Computed values

the gas-phase abstraction Al(CH3CH(CH3)O)(CH3)2 + NH2 → Al(CH3CH(CH3)O)(CH2)(CH3) + NH3 was studied in ωB97X-D3(BJ), where its reaction entropy at 298 K and 1 bar equals -5.3 J/(mol K) and its zero-point contribution to the reaction enthalpy equals 6.9 kJ/mol.
A Cl atom (in Cl5W; bonded to W; Cl-W 2.27 Å; one of 2 alike) of reacted WCl6 (split into Cl5W (on O and Zr) and Cl (on Zr)) on clean (1̄11)-oriented monoclinic ZrO₂ surface (adsorbed at a surface density of 0.75 × 10¹⁴ per cm²) was studied in HSE06 ΔSCF on r2SCAN+rVV10 geometries (remark: its lab check passed, but had no case like this; other products may be lower; less sure, as electrons probably drifted into a level that the hole pulls down), where its core-level Cl 2p3/2 binding energy (from the vacuum level of the adsorbate-free surface, calibrated to one measured line) equals 204.78 eV.
the reaction HCHO* → CH2* + O* on Mo(110) precovered with 2.3 (Cp) per nm² (1.75 nm² cell) was studied in harmonic transition-state theory on RPBE//rev-vdW-DF2 (remark: any barrier to entering the layer is left out), where its log10 of the reaction probability per collision from the gas (300 °C, if the layer doesn't block it) equals 0.0.
The etch reaction NiF2(s) + HCOOH(g) → NiF(HCOO)(g) + HF(g) of crystalline NiF₂ (P42/mnm) was studied in HSE06-D3(BJ)//r2SCAN+rVV10 (remark: only r2SCAN+rVV10 has a lab check's verdict), where its overall reaction energy per atom removed equals 2.94 eV.
The reaction O-H* + Ni(iPr-amd)2 → O-Ni(iPr-amd)* + HiPr-amd (first ligand exchange; iPr-amd = N,N'-diisopropylacetamidinato) on hydroxylated α-Al2O3(0001), with 15.3 bridging OH per nm² (1.37 nm² cell) was studied in HSE06-D3(BJ)//r2SCAN+rVV10 (remark: r2SCAN+rVV10 missed its lab check on barriers; a higher saddle may lie on the way; a spin crossing wasn't calculated; the path ends above the lowest product, and the step's own rise may be far lower), where its overall barrier (largest rise from any state to a later one, desorption included) equals 1.21 eV.
An O atom (bonded to 1 In and 3 Zn; 3.01 Å from the defect) at an O vacancy holding two H (charge +2; as one H on metal and a hydroxyl; the missing O was bonded to 1 Ga and 3 Zn; nearest metals Ga at 1.6 Å, Zn at 2.1 Å, Zn at 2.1 Å, Zn at 2.6 Å and In at 3.4 Å) in amorphous In-Ga-Zn oxide (In:Ga:Zn = 1:3:6) was studied in HSE06 on r2SCAN geometries (remark: such values missed their lab check; a learned potential made the glass), where its quadrupole coupling C_Q of ¹⁷O equals 2.32 MHz.
A native gallium interstitial (Gaᵢ) in Ga1 P1 (μ_tot(q = +2) = 1 μB, μ_tot(q = +1) = 0 μB, q = +1 in a metastable atomic configuration) was studied in DFT (r2SCAN), where its mass-weighted displacement ΔQ between the charge states (+2/+1) equals 0.78 amu^½ Å and its largest displacement of an atom between the charge states (+2/+1) equals 0.03 Å.
Si2H6 adsorbed on Ni-terminated δ-Ni2Si(100) (axes b < a < c) precovered with 5.7 CO per nm² (1.05 nm² cell) was studied in r2SCAN+rVV10//rev-vdW-DF2 (remark: the same calculation in rev-vdW-DF2 missed its lab check on clean surfaces; an adsorbate has partly split; it may split as it lands), where its adsorption energy (negative if bound) equals -1.76 eV and its change in adsorption energy from the clean surface (positive if weaker) equals 1.69 eV.
Within optB88-vdW//rev-vdW-DF2, CHCCH(CH)O on Rh(100) (remark: the same calculation in rev-vdW-DF2 missed its lab check) is found to have a formation energy (against CH4(g), H2O(g) and H2(g)) of 4.49 eV.
Within r2SCAN+rVV10 on rev-vdW-DF2 geometries, an ordered monolayer of the phosphonic acid C4H11O3P (R-PO(OH)2 → RPO3H* + H*, R = butyl, H* on a surface anion) on bare tetragonal SrTiO3(001), TiO2-ended (areal density 4.95 nm⁻², 3-molecule supercell) (remark: not checked against measurements; a proton has passed between the heads, so the equation gives their average form) is found to have a reaction energy per molecule (from the uncoated surface and the gas, negative if favourable) of -2.97 eV.
Substitutional yttrium on the gallium site (YGa) in Al1 Ga3 P4 (No. 215) (ordered compound, μi set to the pure elements) was studied in hybrid DFT (HSE06) (remark: a hybrid suits this metal reservoir poorly; not checked against measurements), where its formation energy with Fermi level in mid gap equals -0.20 eV, its most stable charge with Fermi level in mid gap equals 0.00 e and its formation energy with Fermi level at valence band top (charge 0) equals -0.20 eV.
Within DFT (r2SCAN), substitutional carbon on the oxygen site neighboring substitutional molybdenum on the indium site (CO–MoIn) in bixbyite In₂O₃ (No. 206) (q = +1, 6-fold coordinated In site, host In–O bond lengths 2.13–2.23 Å) is found to have a Bader charge of In (mean over 2 atoms 3.9 Å from the defect's centre) of 1.93 e and a Bader charge of O (one atom 4.8 Å from the defect's centre) of -1.27 e.
the 8-formula-unit KTaO₃ perovskite supercell with 4 Nb substituted for Ta (a single unstressed quasirandom cell of Cc symmetry, pseudocubic lattice parameters a ≤ b ≤ c) was studied in DFT (LDA) (remark: not checked against measurements; includes local shifts around the defects), where its mean polar displacement of Ta along a equals 0.028 Å, its mean polar displacement of Ta along b equals 0.026 Å and its mean polar displacement of Ta along c equals 0.026 Å.
Within HSE06 ΔSCF on r2SCAN geometries, an In atom (with a share of the trapped electrons; neighbours O at 2.11, 2.12 and 2.12 Å; nearest metal In at 2.70 Å; 3.25 Å from the defect) at interstitial H (charge -1; as a hydroxyl; nearest metals Ga at 2.4 Å, Ga at 2.5 Å, In at 2.6 Å, Ga at 2.8 Å and In at 3.2 Å) in In-Ga-Zn oxide (amorphous, 2:3:1 metal atomic ratio) (remark: not checked against measurements; a learned potential made the glass; the structure isn't a minimum in HSE06; metals trap two of the electrons, and in HSE06 such forms are almost never as stable as charge +1; without the cell's charged background, about 0.2 eV higher per unit of positive charge) is found to have a core-level In 3d binding-energy shift (relative to its element's mean in the defect-free film) of -0.27 eV.
Within PBEsol on HSE06 geometries, Mg on Ti's site next to Mg on Ti's site in rutile TiO2 (P42/mnm) (charge -1, spin 1/2, about C1 symmetry, nucleus: Ti with 6 O at 1.73 to 2.14 Å, 3.98 Å from the atom with the most spin) (remark: this charge is never the stable one) is found to have an isotropic ⁴⁷Ti hyperfine coupling a of -1.27 MHz, an axial ⁴⁷Ti hyperfine coupling b (A∥ = a + 2b) of -0.38 MHz, a quadrupole coupling eQVzz/h of ⁴⁷Ti of -33.2 MHz and a net spin on the atom (in its Voronoi cell) of 0.001 electrons.
Within r2SCAN ΔSCF on r2SCAN+rVV10 geometries, an O atom (in a molecule with no bond to the surface; bonded to C and Hf) of intact adsorbed Hf(MeCp)2Me(OMe) on silylated SiO₂ (α-cristobalite, (101) face) with 2.4 –OSi(CH₃)₃ and 2.4 residual OH per nm² (adsorbed at a surface density of 0.61 × 10¹⁴ per cm²) (remark: its lab check passed, but had no case like this; one of several forms of this termination) is found to have a core-level O 1s binding energy (from the vacuum level of the adsorbate-free surface, calibrated to one measured line) of 535.47 eV, a core-level O 1s binding-energy shift (relative to the substrate's own line) of -1.79 eV, an initial-state part of the O 1s shift (relative to the substrate's own line) of -0.95 eV and a final-state (screening) part of the O 1s shift (relative to the substrate's own line) of -0.84 eV.
Within DD-r2SCAN, a substitutional phosphorus dopant neighboring a substitutional antimony dopant (PGe–SbGe) in Ge (total spin moment of 1 μB in the +1 charge state and 0 μB in the 0 charge state) (remark: one charge is never the lowest (negative U); it has rearranged away from the named sites; the pair isn't bound at some charges; one vibration describes it poorly; from an extrapolated curve; such barriers missed their lab check, and real ones can be far lower) is found to have a classical capture barrier from the configuration-coordinate curves (electron capture at charge +1) of 0.00 eV, a Marcus capture barrier (electron capture at charge +1) of 0.01 eV and a Marcus capture barrier (hole capture at charge 0) of 0.02 eV.
the vapor-phase exchange reaction of Nb(CH₃)₃Cl₂ with SiH₃N(CH₃)₂ yielding Nb(N(CH₃)₂)(CH₃)₃Cl and SiH₃Cl was studied in ωB97M-V//ωB97X-D3(BJ) (remark: not checked against measurements), where its reaction enthalpy at 298 K equals 18.0 kJ/mol, its Gibbs energy of reaction at 100 °C and 1 bar equals 22.8 kJ/mol, its Gibbs energy of reaction at 200 °C and 1 bar equals 23.8 kJ/mol, its Gibbs energy of reaction at 300 °C and 1 bar equals 24.7 kJ/mol and its Gibbs energy of reaction at 400 °C and 1 bar equals 25.5 kJ/mol.
Within DFT-PBEsol, Mg grain-boundary diffusion in the (112̄1)[11̄00] symmetric tilt GB of HCP Ru (remark: the same calculation in r2SCAN missed its lab check) is found to have a segregation energy from its most stable site in bulk Ru (negative if bound) of -0.63 eV.
aqueous-phase [TeO(C₃H₃O₄)₂(OH)₃]− (octahedral, singlet, ligand bound by 2 carboxyl O, protonated at carboxyl O ×2; ligand, in any protonation state: malonate) was studied in ωB97M-V/SMD//B3LYP-D4 with no outer waters, where its HOMO energy equals -10.571 eV, its LUMO energy (may be a diffuse state) equals -0.701 eV, its continuum solvation energy equals -305.0 kJ/mol and its dipole moment (about the center of mass) equals 14.71 D.
Within hybrid DFT (HSE06), Al on Ga's site next to Li on Ga's site in beta-Ga2O3 (C2/m) (charge +1, spin 3/2, on the Ga site with 4 O at a mean 1.84 Å and the Ga site with 6 O at a mean 2.00 Å, about C1 symmetry, nucleus: O with 3 Ga at 1.85 to 2.00 Å, 4.98 Å from the atom with the most spin) (remark: the ground state is unsure) is found to have an isotropic ¹⁷O hyperfine coupling a of -12.2 MHz, an axial ¹⁷O hyperfine coupling b (A∥ = a + 2b) of -8.27 MHz, a quadrupole coupling eQVzz/h of ¹⁷O of 3.17 MHz, a field-gradient asymmetry η of 0.11, a net spin on the atom (in its Voronoi cell) of 0.140 electrons and a net s spin on the atom (in its PAW sphere) of 0.005 electrons.
cyclo[CCCH₂CH₂CH(O)CCH₂CH]* + O* → cyclo[CCCH₂CH₂CH(O)CCHCH]* + OH* on Ir(100) was studied in optB88-vdW//rev-vdW-DF2 (remark: not checked against measurements), where its reaction energy (each species adsorbed separately) equals -0.11 eV.
wurtzite BeO with 8.33% Mg on the cation sublattice (zero external stress, single Be₄₄Mg₄O₄₈ SQS cell, concerted ferroelectric switching via layered hexagonal geometry) was studied in r2SCAN+rVV10, where its spontaneous polarization (half the charge switched along c) equals 117.6 μC/cm², its mean travel of the anions relative to the cations equals 1.060 Å and its effective charge of an anion over its travel equals -1.99 e.
The nitrogen interstitial (Nᵢ) in cubic diamond (C) (charge -1, C2v symmetry, local vibrational mode: the 2nd highest of 2) was studied in HSE06 at r2SCAN's lattice, where its harmonic wavenumber equals 1525 cm-1.
A surface Co atom (bonded to 9 Co, and to Cl and W of the adsorbate; level with the adsorbate-free surface's top heavy atom; one of 3 alike) beside the adsorbed product of the step WCl5 → WCl4* + Cl* on clean Co(0001) surface (adsorbed at a surface density of 1.19 × 10¹⁴ per cm²) was studied in PBEsol ΔSCF on r2SCAN+rVV10 geometries (remark: its lab check passed, but had no case like this; the program warned about the relaxation's electronic state; its calibration, in a metal, may not carry over; the product may have lower forms; about the mean of a spin-split line), where its core-level Co 2p3/2 binding energy (from the Fermi level, calibrated to one measured line) equals 778.23 eV.
Within optB88-vdW//rev-vdW-DF2, the reaction AlH3(N(CH3)3)* → AlH3* + N(CH3)3* on Al-terminated Al3Ti(110) precovered with 7.1 Br per nm² (1.4 nm² cell) (remark: the same calculation in rev-vdW-DF2 missed its lab check on clean surfaces' barriers; the surface itself rearranges; the layer rearranges into a lower form than its reference; the search may have missed a lower arrangement of the layer; may include a further rebuilding of the surface; only an estimate, as no saddle converged) is found to have an energy of the transition state relative to the gas-phase reactant of 0.23 eV and an energy of the transition state less that on the clean surface, both relative to the gas of 1.08 eV.
Within ωB97X-D3(BJ), the transition state for the gas-phase protolysis reaction WOCl₄ + HBr → WOBrCl₃ + HCl (singlet pathway) is found to have a H-Cl distance (forming bond) of 1.46 Å and a H-Cl Mayer bond order (forming bond) of 0.57.
HfS₂ (P-3m1) with 11.1% of the Hf sites occupied by Re (1.7×10²¹ cm⁻³) (non-SOC calculation, bulk layered phase, ordered array of charge-neutral dopants, undoped lattice constants from r2SCAN+rVV10) was studied in LAK on r2SCAN+rVV10 geometries (remark: not checked against measurements), where its shift on doping of the lowest level into which the conduction band edge splits (majority spin) equals -2.082 eV, its spectral weight of the lowest level into which the conduction band edge splits (majority spin) equals 14 %, its shift on doping of the second-lowest level into which the conduction band edge splits (majority spin) equals 0.190 eV and its spectral weight of the second-lowest level into which the conduction band edge splits (majority spin) equals 76 %.
Ge–Ge bond scission in Ge(OH)₃-GeH₃ (Ge cluster model) by aqueous HF₂⁻ in the presence of NH₄⁺ (associative reaction path, 1 M etchant as a preformed complex, 3 added explicit waters) was studied in ωB97M-V/SMD//B3LYP-D4 (remark: this method missed its lab check), where its electronic energy of the product complex relative to the separated reactants equals -71.8 kJ/mol.
Within HSE06 on r2SCAN geometries, an O atom (bonded to 3 In and 1 Zn at 1.91 to 2.50 Å) in amorphous In-Ga-Zn oxide (In:Ga:Zn = 10:1:1) (defect-free, quenched sample 7) (remark: such values missed their lab check; a learned potential made the glass) is found to have a quadrupole coupling C_Q of ¹⁷O of 2.09 MHz.
Within DFT (r2SCAN), S migration by the interstitial mechanism in HfSiO4 (I41/amd) (path: the lowest for long-range travel along one line, charge +2) (remark: not checked against measurements) is found to have a lowest principal value of the saddle's elastic dipole less the ground state's orientation average (positive if it expands the crystal) of -9.5 eV, a middle principal value of the saddle's elastic dipole less the ground state's orientation average (positive if it expands the crystal) of 6.5 eV and a highest principal value of the saddle's elastic dipole less the ground state's orientation average (positive if it expands the crystal) of 10.4 eV.
Within DFT (r2SCAN), Al substituting for Ru at the coincidence interface of RuAl(110) with N-terminated TiN(111) (substituting on the most compressed Ru site, one antisite atom per 1.64 nm², matched at 13:21 surface cells, rotated by 11.3°, TiN strained by 1.7% and -1.2%) (remark: not checked against measurements; an idealized interface, with no sites tried inside the TiN) is found to have a segregation energy from a substitutional site in bulk RuAl (negative if bound) of -0.54 eV.